Computed values

At the scalar-relativistic r2SCAN level, an isolated pair of neutral Be and Os atoms (lowest electronic state found, the interaction energy over the bare nuclei's repulsion) (remark: not checked against measurements) shows a screening function (0.45 Å apart) of 0.0680, a screening function (0.5 Å apart) of 0.0550 and a screening function (0.6 Å apart) of 0.0370.

At the r2SCAN-D4//ωB97M-V level, the gas-phase reaction ZnBr2 + H2O → ZnBr(OH) + HBr (remark: not checked against measurements; the saddle lies below the separated products; the barrier from the reactants' complex may be much higher) shows an activation enthalpy at 298 K (one step, from separated reactants) of 60.3 kJ/mol.

At the ωB97X-D3(BJ) level, the gas-phase reaction Ru(EtCp)(dmpd) + C6H5OH → Ru(OC6H5)(dmpd) + EtCpH (second reactant: a molecular model of a phenolic hydroxyl; surface modeled: an oxidised carbon mask, or a resist; EtCpH: 1-ethylcyclopentadiene, dmpd: 2,4-dimethylpentadienyl) shows a reaction entropy at 298 K and 1 bar of 28.7 J/(mol K) and a zero-point contribution to the reaction enthalpy of -5.2 kJ/mol.

According to ωB97M-V//ωB97X-D3(BJ), the gas-phase ion-pair formation e⁻ + InH2I → InHI⁺ + H⁻ + e⁻ (remark: not checked against measurements) has a thermochemical threshold energy at 0 K of 9.19 eV.

At the harmonic transition-state theory on r2SCAN+rVV10//rev-vdW-DF2 level, the decomposition of surface-bound AlH(CH3) to surface-bound AlH and CH3 on aluminum-terminated Al3Ti(110) (remark: the same calculation in rev-vdW-DF2 missed its lab check on barriers; the saddle is mainly another motion than the bond's breaking) shows a log10 of the forward rate constant in s⁻¹ (200 °C) of 6.6, a log10 of the forward rate constant in s⁻¹ (300 °C) of 7.6, a log10 of the forward rate constant in s⁻¹ (400 °C) of 8.4 and a log10 of the backward rate constant in s⁻¹ (300 °C, per site at unit coverages) of 12.2.

According to transition-state theory on PBE0-D3(BJ), the gas-phase reaction SiH3(NMe2) + HF → SiH2F(NMe2) + H2 (remark: not checked against measurements; the barrier from the reactants' complex may be much higher) has a log10 of the rate per molecule in s⁻¹ under 100 Pa of the co-reactant (200 °C) of -7.9, a log10 of the rate per molecule in s⁻¹ under 100 Pa of the co-reactant (300 °C) of -6.1 and a log10 of the rate per molecule in s⁻¹ under 100 Pa of the co-reactant (400 °C) of -4.8.

According to CCSD(T)//ωB97X-D3(BJ), the silyl-transfer reaction SiBr4 + Si2H6 → SiH3SiBr3 + SiH3Br in the gas phase (remark: not checked against measurements) has a reaction enthalpy at 298 K of -12.5 kJ/mol.

According to r2SCAN+rVV10, lone Al adatom on a suspended 1H-MoS2 sheet, one layer thick, where the three S columns around one ring are vacant (where it lands, in a periodic sheet of 75 atoms) has a highest filled level relative to the vacuum (on the atom's side) of -5.74 eV and a lowest empty level relative to the vacuum (on the atom's side) of -5.31 eV.

According to transition-state theory with Eckart tunneling on ωB97M-V//ωB97X-D3(BJ), the gas-phase oxidative addition of H2O to W(CO)5 to form WH(OH)(CO)5 (remark: this method missed its lab check on rates; may be far slower at low pressure) has a log10 of the rate constant in cm³ molecule⁻¹ s⁻¹ (100 °C, high-pressure limit) of -23.5, a log10 of the rate constant in cm³ molecule⁻¹ s⁻¹ (200 °C, high-pressure limit) of -21.3, a log10 of the rate constant in cm³ molecule⁻¹ s⁻¹ (300 °C, high-pressure limit) of -19.7 and a log10 of the rate constant in cm³ molecule⁻¹ s⁻¹ (400 °C, high-pressure limit) of -18.6.

At the ωB97X-D3(BJ) level, gaseous Ru(dmbd)(CO)⁻ (doublet, anion of: carbonyl(2,3-dimethylbutadiene)ruthenium) shows a zero-point energy of 4.073 eV.

At the PBEsol on HSE06 geometries level, a sulfur-for-oxygen substitution in monoclinic IGZO in P2/m, monoclinic (Ga and Zn ordered in rows, charge +1, spin 1/2, on the O site with 2 Ga and 2 Zn at a mean 2.03 Å, about Cs symmetry, nucleus: In with 6 O at 2.12 to 2.26 Å, 3.38 Å from the atom with the most spin) (remark: this charge is never the stable one) shows a quadrupole coupling eQVzz/h of ¹¹⁵In of 162 MHz and a net spin on the atom (in its Voronoi cell) of -0.001 electrons.

According to RPBE//rev-vdW-DF2, CHC* dissociation into CH* and C* on the Si-terminated NiSi2(111) surface (remark: the surface itself rearranges) has an activation barrier from the adsorbed reactant of 2.41 eV.